DFT-LDA gives Sn2PbSeTe2 in P3m1 a formation energy from the elements of -0.33 eV/atom.
r2SCAN meta-GGA predicts that In2Os2O7 in Fd-3m has a formation energy from the elements of -1.36 eV/atom.
SevenNet-l3i5 (machine-learned potential) gives Ca2MgZn3O6 in R3 a formation energy from the elements of -2.07 eV/atom.
MACE-MPA-0 (machine-learned potential) gives TiPd2NiSi4 in Pm a formation energy from the elements of -0.47 eV/atom.
DFT (PBE) predicts that PbAl2HfO6 in P4/mmm has a formation energy from the elements of -2.46 eV/atom.
r2SCAN meta-GGA gives WMoO6 in P4212 (remark: doubtful: it includes the strain energy of another functional's geometry) a formation energy from the elements of -2.18 eV/atom.
DFT (PBEsol) predicts that ScY3O6 in P-3m1 has a formation energy from the elements of -3.45 eV/atom.
DFT (PBEsol) gives Cu3PS4 in Pmc21 a formation energy from the elements of -0.20 eV/atom.